formula & space group & case & theory & remark & result \\
\hline
HfTa₂VC₂ & Pm & lattice parameters set to TiTa₂VC₂ values & DFT (PBEsol) & - & resistivity ρ at 300 K 14.7 μΩ·cm \\
Mg₂Cu₃Si & R-3m & - & DFT (r2SCAN) & - & volume 14.0 A^3/atom \\
ScTaN₂O & Fmm2 & - & DFT (LDA) & - & theoretical minimum vertical band gap 1.189 eV \\
Sr₃Y₂O₆ & I4/mmm & - & HISS+SOC & - & theoretical band gap 4.85 eV \\
GaAl2N2P & Cm & +1.2% biaxial strain in the (100) plane & PET-OMat-S (machine-learned potential) & - & volume 14.0 A^3/atom \\
TaPt5 & C2/m & +1.5% biaxial strain in the (001) plane & EAM (force field) & - & volume 15.7 A^3/atom \\
PdSnF₆ & R-3m & - & hybrid DFT (HSE06) & - & theoretical band gap 2.33 eV \\
Hg₄ZnS₃Se₂ & R3m & lattice parameters set to Cd₄ZnS₃Se₂ values & DFT (r2SCAN) & without LO-TO splitting & highest optical phonon frequency at Γ 319 cm^-1 \\